MgPbTi2O6 (I4mm)
functional: DFT (LDA)
remark: doubtful: the cell and its end members may not have kept one structure
energy of mixing from PbTiO3 and MgTiO3 in the P4mm structure: 3.138 meV/atom